Simulation summary

[HISS] (0001) ScPt₃Ga₃ surface (R3̄), film thickness 11.7 Å: DOS within ~0.2 eV of EF = 0.229 states/eV per atom
[DFT-LDA] Sc6Sn2O (Fm-3m), (111) surface, 15.3 Å film: vacuum work function = 3.5 eV
[r2SCAN meta-GGA] CaMgAuIn, (110) slab, approximately 12 Å thick, indexed in the ordered unit cell, with Al on the outermost In sites: DOS within ~0.2 eV of EF = 0.486 states/eV per atom
[rVV10] AsTe₂ (P2₁), P incorporated on the Te sublattice (P_Te) (site 2 of 4), 1 of 24 replaced: DOS within ~0.4 eV of EF = 0.421 states/eV per atom
[DFT (PBEsol)] InMn₂GaO₆ (R3): calculated largest Eg near the Fermi energy = 0.705 eV, calculated occupied-unoccupied gap = 0.122 eV
[DD-RSH-CAM] strontium monofluorophosphate (P2₁/c): calculated largest Eg near the Fermi energy = 10.34 eV, calculated occupied-unoccupied gap = 10.34 eV
[vdW-DF3-opt1] (100) CaRhIrSn₂ surface (P4/nmm), film thickness 4.4 Å (remark: doubtful): DOS within ~0.2 eV of EF = 0.662 states/eV per atom
[DFT (PBEsol)] La₈IrRuZn₆ (Cmmm): formation energy from the elements = -0.3 eV per atom